- cubic Al₄Sb₃P (space group P4̄3m, cubic): DFT-r2SCAN (remark: doubtful: it includes the strain energy of another functional's geometry) formation energy referenced to the F4̄3m phases of AlP and AlSb 51.91 meV/atom
- Al3SbP2 (space group Cc): MACE-MPA-0+D3(BJ) (machine-learned potential) formation energy referenced to the F4̄3m phases of AlP and AlSb 34.05 meV/atom